DFT results

* FePdZr₄ (P4/mmm, #123): SevenNet-l3i5 (machine-learned potential) lowest optical phonon at the zone centre (negative if imaginary) 52.46 cm⁻¹
* HfInTi (P4/nmm, #129): PBEsol lowest optical phonon at the zone centre (negative if imaginary) 66.18 cm⁻¹